Computed values

r2SCAN with HSE06 band edges gives Sm on Ti's site in Ti3GeO8 (C222) (site 4k at 0.25 0.25 0.75) a number of unpaired electrons outside 4f shells in charge state 0 of 1 and a number of unpaired electrons outside 4f shells in charge state -1 of 0.00.
DFT-HSE06 gives the point defect Ag_Cd in CdCN₂ (R3̄m, No. 166) (remark: further charges may be stable) a trap level Et − Ev (0/-1) of 0.84 eV and a trap depth Ec − Et (0/-1) of 2.79 eV.
DFT-r2SCAN predicts that the (110) surface of ordered Mg₀.₇₅Cd₀.₂₅O (Pmn2₁, No. 31) (CdO termination above MgO) has a displacement of surface oxygen atoms away from the middle of the slab of -0.10 angstrom and a displacement of surface cadmium atoms away from the middle of the slab of -0.15 angstrom.
r2SCAN+rVV10 with HSE06 band edges gives the point defect N_Te in LaGaTe₂ (P2₁/m, No. 11) (site 2e at 0.7 0.25 0.42) a trap level Et − Ev (0/-1) of 0.01 eV and a trap depth Ec − Et (0/-1) of 1.52 eV.